First-principles data

Calculations on Mg4LaCd (P4/mmm) with PET-OMAD-S (machine-learned potential) yield a heat of formation of -0.11 eV atom⁻¹. With HSE06, we obtain for tetragonal BiCuPdO (P4/nmm, No. 129) a heat of formation of -0.22 eV atom⁻¹. Calculations on monoclinic Be2F3I (Cm, No. 8) with r2SCAN+rVV10 yield a heat of formation of -2.70 eV atom⁻¹. With HSE06, we obtain for tetragonal Sr2TeH2 (I4/mmm, No. 139) (remark: doubtful: it includes the strain energy of another functional's geometry) a heat of formation of -1.13 eV atom⁻¹. Calculations on tetragonal CuZnHf2 (P4/mmm, No. 123) with WC yield a heat of formation of -0.15 eV atom⁻¹. With vdW-DF2, we obtain for hexagonal ZnTi4C2Sb (P-6m2, No. 187) a heat of formation of -0.56 eV atom⁻¹. With r²SCAN, we obtain for orthorhombic Pb4CdS2Se3 (Imm2, No. 44) a heat of formation of -0.49 eV atom⁻¹. With GGA-PBEsol, we obtain for tetragonal Co2NbMg (P4/mmm, No. 123) a heat of formation of -0.06 eV atom⁻¹. Calculations on triclinic AgCu3Si2Se6 (P1, No. 1) with r²SCAN yield a heat of formation of -0.34 eV atom⁻¹. Calculations on monoclinic ordered ZnSiP1.5As0.5 (C2, No. 5) with GGA-PBEsol yield a heat of formation of -0.28 eV atom⁻¹. With TPSS, we obtain for orthorhombic Al4AgCuIr2 (C222, No. 21) (remark: doubtful: it includes the strain energy of another functional's geometry) a heat of formation of -0.60 eV atom⁻¹. With MS-PBEl, we obtain for hexagonal Ga3CuSr2 (P-6m2, No. 187) a heat of formation of -0.37 eV atom⁻¹. Calculations on rhombohedral InY2S (R-3m, No. 166) with PET-OMat-S (machine-learned potential) yield a heat of formation of -1.25 eV atom⁻¹. With r²SCAN, we obtain for rhombohedral ordered In1.25Al0.75NSb (R3m, No. 160) a heat of formation of -0.05 eV atom⁻¹. Calculations on Mg2Hg2RhNi (C2) with HSE06 yield a heat of formation of -0.28 eV atom⁻¹. Calculations on hexagonal In3Ag4Cu (P-6m2, No. 187) with r²SCAN yield a heat of formation of 0.11 eV atom⁻¹.